Computed values

Compound; Space group; Case; Method; Remark; N(E) within ~0.2 eV of EF [states/eV per atom]
TaCu2Al(110) slab; P4/mmm; 4.0 Å thick; TM; doubtful; 0.718
MgZn6Ga2(010) slab; Immm; 11.1 Å thick; DFT-HSE06; -; 0.229
BaPtIn3(100) slab; P4/nmm; 7.2 Å thick; HSE12s; -; 0.592
Pd2ZnIn2; -; (100)-cut slab, around 10 Å in thickness, indices relative to the ordered structure's axes; DFT-HSE06; -; 0.356
PdAg2GaF6; P-1; (110) surface, 12.9 Å film; DFT-PBEsol; doubtful: the cells may differ in a second way, such as a distortion that only some of them made, so their differences needn't come from the stated change; 0.329
Ag4Sn2Se5(10-11) slab; R-3m; 7.2 Å thick; DFT-HSE06; -; 0.417
MoAl2(001) slab; Cmcm; 7.3 Å thick; r2SCAN+D3(BJ); -; 0.694
CaNiSi2; P6_3/mmc; -; DFT-HSE06; -; 0.238
Zr2Ni2In(110) slab; Cmmm; 7.5 Å thick; DFT (LDA); -; 1.056
WRu2Zn(110) slab; P4/mmm; 4.3 Å thick; r2SCAN+D3(BJ)-ATM; -; 0.948
TiV3(001) slab; Cmcm; 4.2 Å thick; DFT-PBEsol; -; 1.211
NbPt3Al2(101) slab; P4/mmm; 10.9 Å thick; DFT (LDA); -; 0.459